DFT results

Crystal; Symmetry; Case; Method; Remark; Result
Hf1 Ta1 Te4; -; 2D slab, +3% biaxial strain in its plane; DFT (LDA); -; DOS near E_F (about ±0.2 eV) 0.541 states/eV per atom
rhombohedral Cu1 S2 Sb1; R3m; -; AM05; -; "DOS near E_F (about ±0.2 eV) 0.555 states/eV per atom; mean magnitude of the group velocity on the Fermi surface 4.355 10⁵ m/s"
tetragonal Al1 As2 Y1; P4/mmm; on the lattice of ScAlAs2; WC; doubtful; DOS near E_F (about ±0.2 eV) 0.209 states/eV per atom
rutile-type WO₂; -; +1.6% biaxial strain in the (001) plane; WC; -; DOS near E_F (about ±0.2 eV) 0.275 states/eV per atom
N1 Ti1; -; on the lattice of ZrN; PW91+SOC; -; "DOS near E_F (about ±0.2 eV) 0.605 states/eV per atom; mean magnitude of the group velocity on the Fermi surface 5.287 10⁵ m/s"
Mo2 Sn1 Te8 W1; -; 2D slab, +2.25% uniaxial strain in its plane, at right angles to a shortest lattice vector, other dimensions held; PBE+D3(BJ); -; "DOS near E_F (about ±0.2 eV) 0.516 states/eV per atom; strain energy E_s 3.518 meV/atom; uniaxial stress as force per unit width (positive for tension) 2.803 N/m"
trigonal C2 N1 Nb1 W2; P3m1; +3% biaxial strain in the (0001) plane, other dimensions held; DFT (LDA); -; "DOS near E_F (about ±0.2 eV) 0.250 states/eV per atom; strain energy E_s 50.13 meV/atom; average in-plane stress (tensile positive) 24.42 GPa"
B20 PtGa; -; -; DFT (PBEsol); -; DOS near E_F (about ±0.2 eV) 0.224 states/eV per atom
monoclinic In1 Sb1; C2/m; on the lattice of AgIn; SCAN; -; "DOS near E_F (about ±0.2 eV) 0.451 states/eV per atom; mean magnitude of the group velocity on the Fermi surface 14.56 10⁵ m/s"
cubic Ru3 Ta1; Pm3̄m; -; DFT (PBEsol); -; "DOS near E_F (about ±0.2 eV) 1.152 states/eV per atom; mean magnitude of the group velocity on the Fermi surface 4.670 10⁵ m/s"
Zr4Al3; P6/mmm; +2.4% biaxial strain in the (0001) plane; DFT (PBE); -; "DOS near E_F (about ±0.2 eV) 0.497 states/eV per atom; strain energy E_s 14.94 meV/atom; average in-plane stress (tensile positive) 5.083 GPa"
tetragonal C2 Nb1 Ti1; P4/mmm; -; DFT (r2SCAN); -; "DOS near E_F (about ±0.2 eV) 0.310 states/eV per atom; mean magnitude of the group velocity on the Fermi surface 6.557 10⁵ m/s"